Calculated properties

InGaZnO4 in the amorphous phase, O atom (bonded to 1 In, 2 Ga and 1 Zn; 3.66 Å from the defect) at an O vacancy (charge +2; the missing O was bonded to 2 In and 2 Zn; nearest metals Zn at 2.1 Å, In at 2.3 Å, In at 2.4 Å, Zn at 2.6 Å and Ga at 3.2 Å) / r2SCAN (remark: not checked against measurements; a learned potential made the glass; without the cell's charged background, about 0.2 eV higher per unit of positive charge; with the core hole its sign may differ) / initial-state O 1s core-level shift (CLS) from the mean O binding energy in the defect-free film 0.88 eV / initial-state contribution to the O 1s binding energy shift, referenced to the same atom with no defect present 0.36 eV
amorphous mixed oxide of indium, gallium and zinc in the atomic proportions 1:1:2, O atom (bonded to 2 In and 1 Ga; 3.49 Å from the defect) at interstitial H (charge -1; as H on metal; nearest metals Zn at 1.5 Å, In at 2.0 Å, In at 3.3 Å, Zn at 3.6 Å and In at 3.7 Å) / r2SCAN (remark: not checked against measurements; a learned potential made the glass; usually not the lowest form at this charge; includes a lasting rearrangement of the glass; without the cell's charged background, about 0.2 eV higher per unit of positive charge; with the core hole its sign may differ) / initial-state O 1s core-level shift (CLS) from the mean O binding energy in the defect-free film 0.44 eV / initial-state contribution to the O 1s binding energy shift, referenced to the same atom with no defect present -0.10 eV
amorphous In-Ga-Zn oxide (In:Ga:Zn = 2:1:1), O atom (bonded to 3 In and 1 Ga; 3.33 Å from the defect) at interstitial H (charge +1; as a hydroxyl; nearest metals Ga at 2.5 Å, In at 2.6 Å, In at 2.6 Å, Zn at 2.8 Å and In at 2.9 Å) / r2SCAN (remark: not checked against measurements; a learned potential made the glass; without the cell's charged background, about 0.2 eV higher per unit of positive charge; with the core hole its sign may differ) / initial-state O 1s core-level shift (CLS) from the mean O binding energy in the defect-free film 0.20 eV / initial-state contribution to the O 1s binding energy shift, referenced to the same atom with no defect present 0.51 eV